{"formula": "O/H:Ge(100)-(2×1) (one H on every dimer atom, 0.8 O nm⁻²)", "case": "reaction H2O(g) → O(surface) + H2(g), 1.28 nm^2 surface supercell", "xc": "RPA@PBEsol//r2SCAN+rVV10", "remark": "r2SCAN+rVV10 missed its lab check on metals", "mean reaction energy (from zero up to this coverage) [eV]": 0.00}
{"formula": "partially F-substituted Si(100)-(2×1):Br (one Br per dimer atom, 5.1 Br nm⁻² exchanged for F)", "case": "reaction Br(surface) + 1/2 F2(g) → F(surface) + 1/2 Br2(g), 1.18 nm^2 surface supercell", "xc": "HSE06//r2SCAN+rVV10", "remark": "r2SCAN+rVV10 missed its lab check on metals", "mean reaction energy (from zero up to this coverage) [eV]": -2.54}
{"formula": "4H-SiC(000-1):H (one H per top C atom) following adsorption of 1.0 O per square nanometre", "case": "reaction O(g) → O(surface), 0.98 nm^2 surface supercell", "xc": "RPBE//r2SCAN+rVV10", "remark": "r2SCAN+rVV10 missed its lab check on metals; a rebuilt layer, which a real surface needn't reach; on the hexagonally stacked one of this polytype's two terraces", "mean reaction energy (from zero up to this coverage) [eV]": -4.44}